## α-cristobalite SiO2(101) with 4.9 Si-CH3 per nm², band of the umbrella of CH3 bonded to Si (mixed with the Si-C stretch of CH3 bonded to Si; 8 modes per cell), 1.6 nm² cell
r2SCAN+rVV10 results
remark: not checked against measurements
infrared intensity (per cell, field normal to the surface): 170 km/mol

## Si (001) (2×1 phase, H-capped elsewhere), band of the wag of GeH2 bonded to two Si (mixed with the twist of GeH2 bonded to two Si; one mode per cell) at the reacting site before the step Cl* + H* → HCl(g) (with both atoms from the first of two neighbouring top atoms that aren't dimerised (SiH-Cl and GeH-H); each site atom also has an outer H), 2.4 nm² cell
PBEsol results
remark: not checked against measurements
infrared intensity (per cell, field normal to the surface): 0.0 km/mol